When zincblende SiC (+1% biaxial strain in the (111) plane) is calculated with GLLB-SC, the CBM effective mass is 0.30 m_e. Measurements on unstrained SiC (zincblende, F-43m) find an electron mass of 0.31 m_e. When B₇NP₆ in No. 119 (+1.5% biaxial strain in the (001) plane) is calculated with r²SCAN-L, the CBM effective mass is 0.36 m_e. When ordered Ba₀.₅Sr₀.₅Tl₂Se₂ in No. 10 (on the lattice of BaSrTl4S4) is calculated with N12, the CBM effective mass is 0.40 m_e. When ScGa2AlN4 in Pm (at 6 GPa) is calculated with DFT (PBEsol), the CBM effective mass is 0.29 m_e.